Computed values

Q: What does MS-PBEl give for Au2SnSb in R-3m, No. 166?
A: The mean density of states in a window of roughly ±0.2 eV centred on E_F is 0.452 states/eV per atom and the mean magnitude of the group velocity on the Fermi surface is 10.39 10⁵ m/s.